Calculated properties

Si(111):H (1 H per top Si), etch step (*Si)GeH2Cl + HCl(g) → *SiH + GeH2Cl2(g) (HCl breaking the last Ge-Si back bond), cell area 1.15 nm²; r²SCAN+rVV10; outward dipole moment of the cell at the TS relative to the unreacted surface -0.29 e Å; Hirshfeld charge at the saddle point on the Si atom taking part in the reaction 0.06 e; Hirshfeld charge at the saddle point on the Ge atom taking part in the reaction 0.34 e; Hirshfeld charge at the saddle point on the Cl atom taking part in the reaction -0.28 e; Hirshfeld charge at the saddle point on the H atom taking part in the reaction -0.03 e; outward surface dipole change per cell from before to after the step, with any gas-phase product removed 0.18 e Å